Q: What does DFT-PBE give for TeCrO6 (Pm)?
A: The electron effective mass is 0.97 electron masses.

Task: estimate the DFT-HSE06 result for yttrium aluminum nitride (YAlN2) (P4/mmm, No. 123) (at the lattice parameters of YScN2).
Answer: theoretical band gap 0.96 eV